Simulation summary

Within PBE0-D3(BJ), the gas-phase reaction CrO2(OtBu)2 → CrO2(OtBu) + OtBu is found to have a Cr-O bond length to the leaving ligand in the reactant of 1.725 Å, a Wiberg-Mayer bond order to the leaving group (total) of 0.89, a reciprocal of the compliance constant of the bond that breaks of 422 N/m, a total Bader charge of the departing ligand in the reactant complex of -0.39 e and a vertical electronic dissociation energy (unrelaxed fragments) of 336 kJ/mol.